Crystal, Space group, Method, Computed difference between the lowest direct gap and the fundamental band gap in mBJ [eV]
stannite-type Cu2HgSnTe4, -, mBJ, 0.08
Ca3 O7 Sn2, "Cmc2_1, no. 36", mBJ, 0.03
Mg6 Ni1 O8, "Fm-3m, no. 225", mBJ, 0.28
BaTa6O16, Amm2, mBJ, 0.62